{"formula": "Y3Au4In2", "sg": "Amm2", "xc": "r2SCAN", "mean Bader basin volume (Y) [Å³]": 15.6, "mean Bader basin volume (Au) [Å³]": 27.1, "mean Bader basin volume (In) [Å³]": 22.8}
{"formula": "YPd7Ga2", "sg": "I4/mmm", "xc": "r2SCAN", "permittivity at 633 nm (ε1)": -1.0, "permittivity at 633 nm (ε2)": 27}
{"formula": "HfZrC", "sg": "C2/m", "xc": "r2SCAN", "mean Bader basin volume (Hf) [Å³]": 18.8, "mean Bader basin volume (Zr) [Å³]": 16.8, "mean Bader basin volume (C) [Å³]": 14.8}
{"formula": "Nb3Mo13", "sg": "Pm-3m", "xc": "r2SCAN", "mean Bader charge (Nb) [e]": 0.67, "mean Bader charge (Mo) [e]": -0.15}
{"formula": "MoSi2O6", "sg": "C2/c", "xc": "r²SCAN+U", "density [g/cm³]": 3.73}
{"formula": "Sc12Co6Bi", "sg": "Im-3", "xc": "r2SCAN", "absorption of a small sphere in water (400 to 700 nm) [μm²/μm³]": 12, "absorption of a small sphere in water (700 to 1350 nm) [μm²/μm³]": 4.2}
{"formula": "Y11Pt4Al9", "sg": "Cmmm", "xc": "r2SCAN", "mean Bader charge (Y) [e]": 1.51, "mean Bader charge (Pt) [e]": -2.34, "mean Bader charge (Al) [e]": -0.81}
{"formula": "Cm6TeO12", "sg": "R-3", "xc": "r2SCAN", "electron density of states mass [m_e]": 0.57, "effective density of conduction states at 300 K [per cm³]": 1.1e+19, "distance to the next conduction band of its spin [eV]": 0.73, "hole mass [m_e]": 11, "hole density of states mass [m_e]": 11, "effective density of valence states at 300 K [per cm³]": 8.7e+20}
{"formula": "Ba5(AsO4)2(SO4)S", "sg": "Pm", "xc": "r2SCAN", "electron density of states mass [m_e]": 0.51, "effective density of conduction states at 300 K [per cm³]": 9.1e+18, "distance to the next conduction band [eV]": 0.67, "hole mass [m_e]": 1.6, "hole density of states mass [m_e]": 5.5, "effective density of valence states at 300 K [per cm³]": 3.2e+20}
{"formula": "Sc8Ni2Ru", "sg": "C2/m", "xc": "r2SCAN", "unscreened plasma energy of free electrons [eV]": 2.09, "least unscreened plasma energy over polarisations [eV]": 1.55, "lowest plasmon [eV]": 12.93, "sunlight absorbed by an opaque piece [%]": 49, "daylight through a 10 nm film [%]": 27, "width of hyperbolic range [eV]": 0.00}
{"formula": "Gd2Sc2Ge2O", "sg": "I4/mmm", "xc": "r2SCAN", "reflectance (450 nm) [%]": 40, "reflectance (550 nm) [%]": 42, "reflectance (633 nm) [%]": 45, "reflectance (650 nm) [%]": 45}
{"formula": "Cs2RbAg3Bi2", "sg": "R-3m", "xc": "r²SCAN + spin-orbit coupling", "valence spin splitting [meV]": 0.00, "valence spin splitting coefficient α [eV Å]": 0.00, "conduction spin splitting [meV]": 0.00, "conduction spin splitting coefficient α [eV Å]": 0.00}